DFT results

r2SCAN ΔSCF on HSE06 geometries gives a Ga atom (bonded to 3 O at 1.83 to 1.92 Å and 1 N at 1.91 Å; bonded to the added N; 0.5 Å into the amorphous InGaZn4O7 from the interface) at an O vacancy with added NH (charge 0; 1.2 Å into the amorphous InGaZn4O7 from the interface) in a stack of amorphous HfO2 on amorphous InGaZn4O7 (remark: atoms' shifts narrowly missed their lab check; one small model of the interface) a Ga 2p core-level shift with respect to the mean binding energy in the interior of a-InGaZn$_{4}$O$_{7}$ without the defect of -0.35 eV.
r2SCAN-D4//ωB97X-D3(BJ) gives gaseous Fe(CO)5 (name: pentacarbonyliron) (remark: the double hybrid and the other functionals disagree) an adiabatic ionization energy of 8.18 eV.
LAK on r2SCAN geometries predicts that an In atom (bonded to 5 O; 3.27 Å from the defect) at interstitial H (charge +1; as a hydroxyl; nearest metals Zn at 2.5 Å, In at 2.6 Å, In at 2.7 Å, In at 2.9 Å and In at 3.2 Å) in a-InGaZnO (In:Ga:Zn = 2:1:1) (remark: such values missed their lab check, which had only other elements; a learned potential made the glass; the sign means little, as η is near 1) has a C_Q (e²qQ/h) of ¹¹⁵In of 179 MHz.
ωB97M-V//ωB97X-D3(BJ) gives the gas-phase dissociation Ni(C2Me2)(CO)2⁺ → Ni(CO)2⁺ + MeC≡CMe (C2Me2: 2-butyne) (remark: not checked against measurements; far from the other functionals; the double hybrid and the other functionals disagree) a ΔE of dissociation at 0 K of 1.71 eV.
PBEsol predicts that L12 PdCu3 [Pm-3m] (remark: not checked against measurements) has a ballistic conductance per unit area across the (001) plane of 0.890 ×10¹⁵ S/m², a ballistic conductance per unit area across the (110) plane of 0.960 ×10¹⁵ S/m², a ballistic conductance per unit area across the (111) plane of 0.932 ×10¹⁵ S/m² and an orientation-averaged ballistic conductance per unit area of 0.931 ×10¹⁵ S/m².
TASK gives N on O's site with added H near the interface of amorphous Al2O3 on amorphous InGaZn4O7 (6.4 Å into the amorphous InGaZn4O7 from interface 1) (remark: one site in one model; a metastable level in HSE06; the glass itself may hold the carrier; includes a wider rearrangement of the stack; the same calculation in HSE06 missed its lab check) an ε(+2/+1) − E$_{VBM}$, a-InGaZn$_{4}$O$_{7}$ of 0.60 eV.
rev-vdW-DF2 on r2SCAN+rVV10 geometries predicts that Ag (single atom) / free-standing pristine 1L 1H-MoSe$_{2}$ (remark: not checked against measurements) has a through-plane migration barrier across the sheet from the landing site of 4.17 eV.
r2SCAN on r2SCAN+rVV10 geometries predicts that an O atom (in Cl3HfMgO; bonded to Hf and Mg) of the adsorbed product of the step Mg-O-H* + HfCl4 → Mg-O-HfCl3* + HCl (earlier: MgCp2 binds at O-H and loses Cp as CpH, then H2O replaces the grafted group's Cp with OH, releasing CpH) on α-cristobalite SiO$_{2}$(101) slab with single (Q3) silanols at a coverage of 4.9 nm⁻² (at a coverage of 0.61/nm²) (remark: the product may have lower forms) has a ground-state Bader charge of O of -1.24 e, a QTAIM charge of O in the presence of the core hole, including the hole's charge of -0.72 e and a screening electrons gained by the adsorbate with the core hole (Bader count, which overstates charge transfer) of 0.07.
RPBE//rev-vdW-DF2 predicts that COH adsorbed on NiAl(110) exposing both Al and Ni atoms (remark: the same calculation in rev-vdW-DF2 missed its lab check) has a formation energy w.r.t. CH$_{4}$(g) + H$_{2}$O(g) + H$_{2}$(g) of 2.77 eV.
r2SCAN predicts that a Zr-for-Si substitution in beta-Si$_{3}$N$_{4}$ [P6$_{3}$/m, No. 176] (μ$_{tot}$(q = 0) = 0 μB, μ$_{tot}$(q = -1) = 1 μB) (remark: such values missed their lab check) has a ΔE$_{rel}$ at q = 0, initial geometry q = -1 of 0.93 eV, a Huang–Rhys factor S for relaxation in charge state 0 from the geometry of charge state -1 of 18, an effective vibrational energy ħΩ of the charge 0 state along the 0/-1 configuration coordinate of 43 meV, a ΔE$_{rel}$ at q = -1, initial geometry q = 0 of 0.78 eV, a Huang–Rhys factor S for relaxation in charge state -1 from the geometry of charge state 0 of 16 and an effective vibrational energy ħΩ of the charge -1 state along the 0/-1 configuration coordinate of 40 meV.
PBEsol predicts that yttrium- and scandium-doped Pca2_1 ZrO$_{2}$ with the two dopants on 3.12% and 3.12% of the cation sites respectively and 1.56% of the O sites vacant for charge compensation (σ = 0, one Zr$_{30}$YScO$_{63}$ SQS supercell, coherent polarization reversal with polar/spacer layer exchange) (remark: not checked against measurements) has an activation barrier for ferroelectric switching of 35.4 meV per formula unit, an energy of the polarization-reversed state with respect to the starting state, for a fixed dopant arrangement of 17.8 meV per formula unit and a spontaneous polarisation along c, taken as half the switched charge of 49.1 μC/cm².
HSE06 gives a Zn-for-Si substitution in 4H-SiC [P6$_{3}$mc, No. 186] (4H polytype, charge +1, spin 3/2, on the hexagonal site of Si, about C3v symmetry, nucleus: C with 4 Si at 1.88 to 1.89 Å, 2.95 Å from the atom with the most spin, mean of 3 alike) a carbon-13 contact hyperfine coupling of 3.19 MHz, an axial component b of the carbon-13 hyperfine tensor (A∥ = a + 2b) of 1.76 MHz, a spin density integrated over the atom's Voronoi cell of 0.047 electrons, a PAW-sphere s spin population of the atom of 0.002 electrons and a p-orbital spin population in the atom's PAW sphere of 0.028 electrons.
PBEsol + harmonic transition-state theory on rescaled r2SCAN geometries and vibrations gives Ar migration by the interstitial mechanism in CuAl2 [I4/mcm] (in the fastest direction, along [001]) (remark: not checked against measurements; the small cell strains the interstitial, raising its energy; the small cell strains the saddle, raising its energy; one saddle of the network is mostly a move of host atoms, with an assumed prefactor; most of the impurity would be trapped at vacancies, so a measured diffusivity would be lower) a common logarithm of the diffusion constant in m² s⁻¹ at 100 °C of -8.2, a common logarithm of the diffusion constant in m² s⁻¹ at 400 °C of -7.7, a common logarithm of the diffusion constant in m² s⁻¹ at 800 °C of -7.5, an activation energy for diffusion from the Arrhenius slope at 400 °C of 0.08 eV and a log10 of the diffusion pre-exponential factor D$_{0}$ (m²/s) at 400 °C of -7.1.
r2SCAN with HSE06 band edges predicts that S on O's site in Cu2O [Pn-3m] (in the growth that favours it most, with chemical potentials relative to the elements of -1.06 eV for S and -1.57 eV for O) (remark: not converged with the cell's size; not checked against measurements) has an E$_{f}$(q = 0, E$_{F}$ = E$_{VBM}$) of 0.79 eV and a formation energy with the Fermi level at midgap of 0.79 eV.
HSE06 on r2SCAN geometries predicts that crystalline InGaZnO$_{4}$ (R3m) at a substitutional Sn doping level of 1.4×10²¹/cm³ (Ga-site fraction 11.1%) (gallium and zinc occupying different crystal layers, neutral dopant superlattice, r2SCAN cell parameters of the undoped host, SOC excluded) (remark: not checked against measurements) has a penetration of the Fermi level into the conduction band of 1.319 eV.
r2SCAN+rVV10 predicts that a free-standing (101) slab of polar orthorhombic (Pca21) HfO$_{2}$ with 8 cation layers (polar axis along c, 3 NH$_{3}$ adsorbed on each surface per 36 Å² cell) (remark: not checked against measurements; it may have no barrier to the lower form; only metastable) has a mean QTAIM charge of the cations in cation plane 7 from the surface at the positive end of the polarization of 2.66 e and a mean QTAIM charge of the cations in cation plane 8 from the surface at the positive end of the polarization of 2.62 e.
DD-r2SCAN gives Sc on Si's site in diamond cubic Si [Fd-3m] (net spin 0 μB at charge +1 and 1 μB at charge 0, in a metastable form at charge +1) (remark: one charge would lose its carrier to a band) an offset ΔQ of the potential energy curve minima for charge states +1 and 0 of 5.37 amu^½ Å and a maximum atomic displacement between charge states +1 and 0 of 0.59 Å.
r2SCAN+rVV10 predicts that one CO2 molecule in hydrogenated amorphous silicon nitride (a-SiN:H, 20 at.% H, Si$_{44}$N$_{62}$H$_{26}$ supercell) (deepest energy well in a single cell, centered 2.11 Å from the closest atom of the undisturbed matrix, with a closest contact of 2.07 Å between O and H) (remark: not checked against measurements; the glass is a bond-switching model; for the intact gas, which may also react with the glass) has an insertion energy (from the gas phase, negative when bound) of -0.24 eV and a zero-point energy (ZPE) contribution to the energy of solution of 0.03 eV.
PBE0-D3(BJ)/SMD//B3LYP-D4 predicts that the aqueous oxidation of the Si-H bond of SiH-H on an edge of a ten-atom cage cut from silicon and capped with H, as on a (100) face (a cluster model of silicon) by peracetic acid (3 additional explicit water molecules, 1 M etchant, stepwise oxidation) (remark: this method missed its lab check) has a G(reactant complex) − G(separated reactants) at 25 °C of 19.2 kJ mol⁻¹, a ΔG of the adduct intermediate with respect to the separate reactants at 25 °C of 86.9 kJ mol⁻¹, a Gibbs free energy change from the separate reactants to transition state 2 (O–H bond formation, Si–H and O–O bond rupture, H transfer) at 25 °C of 114.7 kJ mol⁻¹ and a Gibbs free energy of the product complex relative to the separated reactants at 25 °C of -390.4 kJ mol⁻¹.
PBEsol gives germanium-doped Hf$_{0.5}$Zr$_{0.5}$O$_{2}$, antipolar orthorhombic phase (Pbca), dopant concentration 25% of cation sites (no applied stress, one SQS realization with cell contents Hf$_{12}$Zr$_{12}$Ge$_{8}$O$_{64}$) (remark: not checked against measurements; the monoclinic phase is strongly distorted) an energy relative to the monoclinic phase of 131.2 meV per formula unit.
HSE06 gives interstitial Na in beta-Ga2O3 [C2/m] (in the lowest form on its migration path) (remark: not checked against measurements) a lowest eigenvalue of the elastic dipole tensor in charge state +1, with the Fermi level at the VBM (positive for lattice expansion) of 3.0 eV, an intermediate principal component of the defect elastic dipole in charge state +1, Fermi energy at the valence-band maximum, positive for a defect that expands the host of 13.1 eV and a largest principal elastic dipole component, q = +1, Fermi level referenced to and set at the VBM (positive sign for lattice dilation) of 18.3 eV.
r2SCAN+rVV10//rev-vdW-DF2 predicts that the reaction CH3CHCHCH2* → CH2CHCHCH2* + H* on Rh(111) (remark: not checked against measurements; the slab's lower magnetic state isn't used) has a surface reaction energy ΔE, each adsorbate in its own cell of -0.31 eV.
r2SCAN-D4//ωB97X-D3(BJ) gives the gas-phase dissociative electron attachment e⁻ + SiF3(hfac) → SiF3 + hfac⁻ (hfac: hexafluoroacetylacetonato) (remark: not checked against measurements) a minimum energy thermochemically required for the reaction at 0 K of 0.41 eV.
HSE06 on r2SCAN+rVV10 geometries gives 1L H-MoSTe (Te-Mo-S, Te side down) on 1L MoSe$_{2}$ in the AbA BaB configuration (stacking sequence read from the bottom up, capital letters denote anions, lattice-matched by strain) (remark: not checked against measurements) a computed bandgap of 0.95 eV.